When the Ni_C defect in cubic diamond (C) (charge 0, spin 1, about C3v symmetry, nucleus: C with 3 C at 1.51 Å and 1 Ni at 1.77 Å, 1.77 Å from the atom with the most spin) is calculated with HSE, the smallest-magnitude principal value of the ¹³C hyperfine tensor is -8.69 MHz, the principal ¹³C hyperfine coupling constant of intermediate magnitude is -8.69 MHz, the ¹³C hyperfine principal value Azz (largest in magnitude) is -15.6 MHz and the core-polarization contribution to the ¹³C isotropic hyperfine coupling constant is 3.68 MHz.
When O at a vacancy of Au near Au on Al's site in monoclinic AlAu (space group P21/m, no. 11) (replacing one 2e Al atom whose nearest neighbor is Au at 2.61 Å, cell with β = 92°) is calculated with r²SCAN (remark: may depend on the cell's size), the ΔV_rel, 240-site supercell is 0.8 Å3, the shortest defect–Al distance is 1.78 Å and the Bader charge of the O defect atom is -1.81 e.
When Sc on Hf's site next to Sn on Hf's site in monoclinic HfO2 (space group P21/c) (charge 0, spin 1/2, about C1 symmetry, nucleus: Hf with 7 O at 2.03 to 2.21 Å, 2.14 Å from the atom with the most spin) is calculated with HSE (remark: the isotropic part lacks core polarization), the ¹⁷⁷Hf A-tensor eigenvalue of smallest magnitude is -17.5 MHz, the ¹⁷⁷Hf HFC principal value Aii (second largest in magnitude) is -18.5 MHz and the largest-magnitude principal value of the ¹⁷⁷Hf hyperfine tensor is -20.4 MHz.
When the band of the symmetric C-H stretch of CH3 bonded to Si (2 modes per cell) at the reacting site after the step O-H* + SiMe3(NC4H8) → O-SiMe2(NC4H8)* + CH4 on α-cristobalite SiO2(101) surface with 4.9 single silanol groups per nm² (1.6 nm² per periodic cell) is calculated with rev-vdW-DF2 (remark: such values missed their lab check in r2SCAN+rVV10; the product may have lower forms), the harmonic freq. (intensity-weighted avg.) is 2937 cm^-1.
We ran ωB97M-V/SMD//B3LYP-D4 on the first intermediate in the aqueous cleavage of the Si-Si bond of SiF3-Si(GeH3)3 (a cluster model of SiGe) by water (3 further explicit waters, in pure water, associative path; at this point: adduct) and found that its Wiberg bond order (WBO) of the silicon–silicon bond to the leaving group is 0.85, its IAO net charge q(Si) of the central atom is 1.69 e, its leaving-silicon IAO charge is -0.14 e and its Si–O Wiberg index for the newly created bond is 0.66.
We ran TASK on r2SCAN geometries on AlP (F-43m) with Sn on 3.12% of the Al sites (7.6×10²⁰ cm⁻³) (periodic array of neutral dopants, at the undoped r2SCAN lattice, no spin-orbit coupling) (remark: the same calculation in HSE06 missed its lab check) and found that its optical effective mass m*_opt from rigidly filling the undoped host's conduction band with as many electrons is 0.405 m0 and its unscreened Drude plasma frequency of the pure host with equivalent rigid-band electron doping is 1.61 eV.
When an N atom (bonded to H, C and Si, and to Si of the surface) of intact adsorbed SiH2(NHtBu)2 on clean C54-TiSi2(001) slab (surface coverage 0.64 nm⁻²) is calculated with PBEsol ΔSCF on r2SCAN+rVV10 geometries (remark: its lab check passed, but had no case like this; the thin slab distorts; the surface is metastable, as it has a lower form; at best metastable, as a reacted form is lower), the N 1s core-level binding energy (CLBE, Fermi-level reference, aligned to one measured peak) is 399.21 eV.
When the (Na_Mg–Ga_Mg) defect complex in cubic MgO (space group Fm-3m, no. 225) (charge -1, spin 1/2, about C2v symmetry, nucleus: Na with 6 O at 2.21 to 2.23 Å, part of the defect, 2.89 Å from the atom with the most spin) is calculated with HSE (remark: this charge is never the stable one; the isotropic part lacks core polarization), the ²³Na Fermi contact term is 2.62 MHz and the ²³Na axial hyperfine parameter b (with A∥ = a + 2b) is 0.41 MHz.